formula; space group; case; functional; result; expt.
Zn2Sn2SbP3; C2; temperature: 300, mass of: Sb, mass: 31.0; Boltzmann equation in r2SCAN+rVV10, with Sb's mass set to 31; "share of the lattice thermal conductivity that is tunnelling between modes at 300 K by the Boltzmann equation in r2SCAN, with one element's mass changed 0.29 %; share of the heat-carrying phonons' scattering that is by four-phonon collisions at 300 K by the Boltzmann equation in r2SCAN, with one element's mass changed 16.7 %; free path beyond which half of the heat is carried at 300 K by the Boltzmann equation in r2SCAN, with one element's mass changed 368.1 nm; lattice thermal conductivity along a at 300 K by the Boltzmann equation in r2SCAN, with one element's mass changed 28.88 W/(m K); lattice thermal conductivity along b at 300 K by the Boltzmann equation in r2SCAN, with one element's mass changed 26.05 W/(m K); lattice thermal conductivity along c at 300 K by the Boltzmann equation in r2SCAN, with one element's mass changed 28.95 W/(m K)"; -
Mg2GaSbO6; R3; -; HSEsol; "computed least direct gap 5.46 eV; density 5.43 g/cm³; energy above competing phases -3 meV/atom"; -
LaCuGa2; Cmmm; -; DFT-r2SCAN; magnetic moment 0.0 μB/atom; -
Zr2NbC2; C2/m; -; r2SCAN with the coupling to phonons; Sommerfeld coefficient γ in r2SCAN, with any correction for spin-orbit coupling 7.97 mJ/(mol K²); -
NaSr4B3N6; Im-3m; -; DFT-r2SCAN; "density 3.80 g/cm³; energy above competing phases -60 meV/atom; cohesive energy 5.22 eV/atom"; density = 3.754 g/cm³ (cubic, calculated from X-ray cell)
Na12Hg; Im-3; -; DFT-r2SCAN; magnetic moment 0.0 μB/atom; -
ordered In0.75Ga0.25Sb; P-43m; (310) face; r2SCAN+rVV10; surface energy 0.7 J/m2; -
La3AlSe6; Cmc21; -; r2SCANh; "computed least direct gap 2.76 eV; density 5.15 g/cm³; energy above competing phases 6 meV/atom"; -
Ge2Te3; P-31m; -; r2SCAN+D4; "shear modulus 13 GPa; Young's modulus 33 GPa"; -
GeSi7; P-43m; -; DFT-r2SCAN; "Debye mean of the sound speeds 5.46 km/s; highest sound speed in any direction 8.57 km/s; lowest sound speed in any direction 4.35 km/s; acoustic impedance of a polycrystal 22.4 MRayl; least lattice thermal conductivity at 300 K by Cahill's model 1.09 W/(m K)"; -
Gd3Tl7; Cmmm; -; DFT-r2SCAN; "largest atomic moment 7.27 μB; magnetisation 0.00 T; size of the spin polarisation at Fermi level 0.00 %; lead of parallel spins over the best other order -32 meV per magnetic atom"; -
Y4Co4Ga; C2/m; -; r2SCAN, for the best-conducting or the mean polarisation; energy of the lowest plasmon for the best-conducting or the mean polarisation 13.59 eV; -